bare C54-TiSi2(001), surface Ti atom (bonded to H and 7 Si, and to Si of the adsorbate; level with the adsorbate-free surface's top heavy atom) beside intact adsorbed SiH2(NHtBu)2, coverage 0.64 per nm²
functional: r2SCAN+rVV10
remark: the thin slab distorts; the surface is metastable, as it has a lower form; at best metastable, as a reacted form is lower
bond length Ti-H: 1.91 Å
shortest bond length Ti-Si: 2.57 Å
longest bond length Ti-Si: 2.94 Å
bond length Ti-Si (to the adsorbate): 3.06 Å